Calculated properties

Calculations on the dissociation step Co(CO)₃(NO)(a) → Co(CO)₃(a) + NO(a) on the Si-terminated CoSi₂(111) slab with extra Si preadsorbed at an areal density of 16.1 nm⁻² (1.12 nm² cell) with r2SCAN+rVV10//rev-vdW-DF2 (remark: the same calculation in rev-vdW-DF2 missed its lab check on clean surfaces' barriers) yield a barrier height from the adsorbed reactant to the transition state of 1.09 eV, a reverse barrier height, Eb,rev, from products at infinite separation on the surface of 0.79 eV and an ETS relative to the gas-phase reactant of 0.00 eV.

With rev-vdW-DF2, we obtain for SiHF3 adsorbed on Mo/Si-terminated tetragonal MoSi2(110) a closest Si(ads)–Mo(surf) contact of 2.52 Å, a closest H(ads)–Mo(surf) contact of 1.75 Å, a longest F-Si bond length in the adsorbate of 1.63 Å and a Si–H bond length in the adsorbate of 1.87 Å.

With LDA, we obtain for wurtzite GaN co-doped with Ca (25% of cation sites) and Ti (25% of cation sites) (stress-free, one quasi-random Ga24Ca12Ti12N48 cell, single domain) (remark: not checked against measurements) a piezoelectric modulus e33 of 1.65 C/m², a piezoelectric modulus e31 of -0.51 C/m², a piezoelectric modulus e15 of -0.29 C/m² and a thin-film piezoelectric stress constant e31,f (clamped) of -1.53 C/m².

With PBEsol, we obtain for Bi_3 cluster on the clean m-HfO₂(1̄11) surface (lowest form found, unreacted with the surface) (remark: the same calculation in r2SCAN+rVV10 missed its lab check) an Eb = [n E_adatom/slab − E_cluster/slab − (n − 1) E_slab]/n of 1.29 eV, an energy cost of splitting off one atom as an isolated adatom of 1.85 eV and a binding energy per atom relative to free atoms (positive = bound) of 2.34 eV.

Calculations on MeCpH adsorbed on Sc/Si-terminated ScSi(010) (axes c < a < b) (MeCpH: 1-methylcyclopentadiene) with detailed balance with unit sticking on rev-vdW-DF2 (remark: this method missed its lab check on binding energies) yield a lg(k_des/s⁻¹) at T = 200 °C of 2.2, a lg(k_des/s⁻¹) at T = 300 °C of 5.0 and a lg(k_des/s⁻¹) at T = 400 °C of 6.9.

With PBE0-D3(BJ)/SMD//B3LYP-D4, we obtain for the aqueous oxidation of the Si-C bond of Si(OH)3-CH2SiH3 (a cluster model of SiC or SiCO) by HO2⁻ (3 further explicit waters, etchant at 1 mol/L, multistep oxidation) (remark: this method missed its lab check; the change with temperature is unreliable) a log10 of the Eyring rate constant per bond (s⁻¹) at 80 °C and 1 M etchant of -4.2.

With rev-vdW-DF2, we obtain for AlClF adsorbed on Al-terminated RuAl(100) a net QTAIM charge on the adsorbate of -1.12 e, a work function change upon adsorption at one adsorbate per 1.07 nm² of 0.55 eV and a maximum harmonic vibrational wavenumber of the adsorbate of 428 cm^-1.

Calculations on the gas-phase reaction AuMe(CNMe) → AuMe + CNMe (CNMe: methyl isocyanide) with r2SCAN-D4//PBE0-D3(BJ) (remark: this method missed its lab check) yield a bond dissociation enthalpy, ΔH_298 of 185.2 kJ mol⁻¹.

With ωB97M-V//ωB97X-D3(BJ), we obtain for the electron-induced dipolar dissociation of gaseous InF₂Br into Br⁻ and InF₂⁺ (remark: not checked against measurements) a thermochemical threshold at 0 K of 8.83 eV.

Calculations on an unsupported (111) film with a thickness of 0.62 nm, made of cubic NiSi₂ [Fm3̄m, No. 225] (6 atomic layers, both faces Si-terminated and cut 0.78 Å above the next Ni layer) with RPBE on rescaled r2SCAN geometries (remark: this method missed its lab check on elements' work functions) yield a work function of 4.50 eV.

With HSE06 on r2SCAN+rVV10 geometries, we obtain for P21/c ZrO₂ with 9.38% of the cations replaced by Sr, charge-balanced by O vacancies at 4.69% site concentration (stress-free, one quasi-random Zr29Sr3O61 cell) (remark: not checked against measurements) a highest occupied electronic level measured from that of the polar Pca2_1 structure, with energies lined up at the anions of -0.07 eV and an E_CBM − E_CBM(polar Pca21 phase), aligned at the anions of -0.10 eV.

Calculations on the band of the bend of OH bonded to Si (mixed with the Si-O stretch of OH bonded to Si; the 2nd highest in wavenumber of 4 such; one mode per cell) at the reacting site after the step O-H* + O-MoCl4* → (O)2MoCl3* + HCl (earlier: MoCl5 binds at O-H and loses Cl as HCl) on amorphous SiO₂ with a surface OH density of 4.1 nm⁻² (1.5 nm² cell) with r2SCAN+rVV10 (remark: one small patch, and a learned potential made the glass; the product may have lower forms) yield a share of the assigned vibration in the band of 46 %.

With r2SCAN, we obtain for diffusion of B-site In via B vacancies in cubic BN [F4̄3m, No. 216] (path: the lowest for long-range travel, charge -3) (remark: a rival form or path lies close; not checked against measurements) a minimum eigenvalue of ΔPij = Pij(saddle) − ⟨Pij(ground state)⟩, averaged over orientations, P being the elastic dipole tensor (positive for expansion) of -11.9 eV, an intermediate principal value of the saddle-point elastic dipole tensor relative to the orientation-averaged ground state (positive = expansive) of -2.7 eV and a max. principal value of the migration dipole tensor, transition state minus orientational average of the ground state (> 0 for expansion) of 17.5 eV.

Calculations on an In atom (bonded to 6 O at 2.10 to 2.35 Å) in amorphous InGaZnO_x (In/Ga/Zn molar ratio 2/1/2) (defect-free, quenched sample 4) with LAK on r2SCAN geometries (remark: such values missed their lab check, which had only other elements; a learned potential made the glass) yield a ¹¹⁵In NMR quadrupolar coupling parameter C_Q of 176 MHz.

With HISS, we obtain for interstitial-type O defect near the boundary of non-crystalline Al₂O₃ on non-crystalline InGa₃Zn₂O₈ (0.9 Å into the amorphous InGa3Zn2O8 from interface 2, bonded to 1 Al + 1 In + 1 O at charge +2, bonded to 1 Ga + 1 In + 1 Zn at charge -2) (remark: one site in one model; a metastable level in HSE06; the glass itself may hold the carrier; includes a wider rearrangement of the stack; the defect moves or rebonds away from this site; not converged with the cell's size; its depth differs with its charge; the same calculation in HSE06 missed its lab check) a trap energy ET − EV for the 0/-1 transition, with respect to the a-InGa₃Zn₂O₈ valence band of 2.94 eV.

With PBE0-D3(BJ)//ωB97X-D3(BJ), we obtain for the gas-phase dissociation MoCl5(NHMe) → MoCl4(NHMe) + Cl (remark: not checked against measurements) a 0 K bond dissociation energy of 1.29 eV.

With r2SCAN, we obtain for InGaZnO₄ in the R3m structure with 25% Ti occupancy of the In positions (dopant density 3.1×10²¹ cm⁻³) (crystal with Ga and Zn in separate layers, periodic array of neutral dopants, at the undoped r2SCAN lattice, no spin-orbit coupling) (remark: the same calculation in HSE06 missed its lab check; dopant states pin the Fermi level, so the carrier count is an estimate) a calculated doping-induced band gap change between the host-like band edges of 0.215 eV.

Calculations on CHCHC(O)CHCHCCH* dissociation into CHCHC(O)CHCHC* and CH* on Mo(110) with r2SCAN+rVV10//rev-vdW-DF2 (remark: the same calculation in rev-vdW-DF2 missed its lab check) yield a barrier height from the adsorbed reactant to the transition state of 0.70 eV.

Calculations on gaseous Te(SH) (name: (sulfanyl)tellurium) with CCSD(T)//ωB97X-D3(BJ) (remark: not checked against measurements) yield a first vertical ionization energy of 8.52 eV, an EA_v of 1.88 eV, an adiabatic electron affinity (EA_a) of 2.04 eV and a vertical detachment energy of the anion of 2.04 eV.

With HSE06 ΔSCF, we obtain for a Hf atom (bonded to 1 H at 1.98 Å and 6 O at 2.03 to 2.30 Å; bonded to the added H; 5.7 Å into the amorphous HfO2 from the interface) at interstitial H (charge -1; 4.2 Å into the amorphous HfO2 from the interface) in a stack of amorphous HfO2 on amorphous Al2O3 (remark: atoms' shifts narrowly missed their lab check; one small model of the interface; includes a wider rearrangement of the stack; the frozen core made Hf's shifts 21% too large in test molecules) a Hf 4f chemical shift relative to the same atom in the absence of the defect of -0.24 eV.

With HSE06, we obtain for ZrO₂ with the monoclinic P21/c structure and dual cation substitution by In (12.5%) and Nb (12.5%) (stress-free, one quasi-random Zr24In4Nb4O64 cell) (remark: not checked against measurements) a calculated Eg (counting any defect levels) of 4.5 eV.

With ωB97M-V//ωB97X-D3(BJ), we obtain for gaseous RuOBr2⁺ (cation of: dibromooxoruthenium) a spin multiplicity of the ground state of 2.

Calculations on interstitial H (charge -1; 2.2 Å into the amorphous SiO2 from the Si0.75Ge0.25/SiO2 interface at the channel's upper face; nearest its centre are H at 0.0 Å, Si at 1.5 Å and O at 2.5 Å) in a stack of HfO2/SiO2 on Si0.75Ge0.25(001) strained to Si with PBEsol on HSE06 geometries (remark: atoms' shifts narrowly missed their lab check; one small model of the interface; the alloy is an ordered stand-in; includes a wider rearrangement of the stack; atoms move off their sites) yield an O 1s ΔBE due to the defect (initial state, single atom, r = 4.0 Å from the defect centre) of -0.09 eV.

Calculations on L12 NaPb₃ (r2SCAN structure) with PBEsol + Boltzmann transport with a constant mean free path (remark: not checked against measurements) yield an orbital magnetoresistance with the field perpendicular to the current (three-axis average, field × mean free path = 100 T nm) of 2.3 %, an orbital magnetoresistance with the field perpendicular to the current (three-axis average, field × mean free path = 1000 T nm) of 44 %, an orbital magnetoresistance with field parallel to current (average of three axes, B times mean free path = 100 T nm) of 1.1 % and an orbital magnetoresistance with field parallel to current (average of three axes, B times mean free path = 1000 T nm) of 20 %.